Computed values

Crystal; Symmetry; Case; Functional; Surface energy σ [J m-2]
ordered Ta0.5Nb0.5P (010); Imm2; 10.0 Å thick film; PBEsol; 3.0
PtNiGe2 (100); Pmn21; 5.4 Å thick film; MACE-MPA-0 (machine-learned potential); 1.2
Ni2TlS2 (101); I4/mmm; 7.1 Å thick film; SevenNet-l3i5 (machine-learned potential); 0.2
TaMoN2 (100); Imm2; 4.3 Å thick film; PBEsol; 2.9